Simulation summary

Calculations on a (010)-oriented surface of ordered Ta$_{0.25}$Nb$_{0.75}$O$_2$ [Cmmm, #65] (3.5 Å film) with DFT (PBEsol) yield a density of states N(E) averaged over approximately E$_F$ ± 0.2 eV of 0.613 states/eV per atom.
Calculations on the (110) surface of CoPd [Pmmm] (6.4 Å film) with r2SCAN meta-GGA yield a density of states N(E) averaged over approximately E$_F$ ± 0.2 eV of 0.783 states/eV per atom, a spin polarisation near the Fermi level of -60.31 % and a maximum local spin moment of 2.156 μB.
Calculations on a (111)-oriented surface of Al$_2$Ru [Fm$\bar{3}$m, #225] (13.3 Å film) with DFT (PBE) yield a density of states N(E) averaged over approximately E$_F$ ± 0.2 eV of 0.393 states/eV per atom.
Calculations on Fe$_2$GaN [P2$_1$, #4] with DFT (PBE) yield a density of states N(E) averaged over approximately E$_F$ ± 0.2 eV of 0.571 states/eV per atom, a spin polarisation near the Fermi level of -58.26 % and a maximum local spin moment of 1.741 μB.
With PBE+D3(BJ), we obtain for Si2CGe [R3m] a density of states N(E) averaged over approximately E$_F$ ± 0.2 eV of 0.189 states/eV per atom.
With r2SCAN+rVV10, we obtain for a (100)-oriented surface of PdNiInSb [Pmn2$_1$, #31] (5.5 Å film) a density of states N(E) averaged over approximately E$_F$ ± 0.2 eV of 0.561 states/eV per atom.
With r2SCAN meta-GGA, we obtain for VCoB$_2$ [I$\bar{4}$m2, #119] a density of states N(E) averaged over approximately E$_F$ ± 0.2 eV of 0.433 states/eV per atom.
Calculations on the (100) surface of CuSe2 [Pnnm] (7.5 Å film) with DFT (PBEsol) yield a density of states N(E) averaged over approximately E$_F$ ± 0.2 eV of 0.595 states/eV per atom.